HSE06 on r2SCAN geometries gives an O atom (bonded to 2 In, 1 Ga and 1 Zn at 1.90 to 2.27 Å) (the lower in coupling of 2 such) in a-InGaZnO4 (cooling rate 3 K/ps) (no defects, quench #8) (remark: such values missed their lab check; a learned potential made the glass) a quadrupole coupling C_Q of ¹⁷O of -3.99 MHz.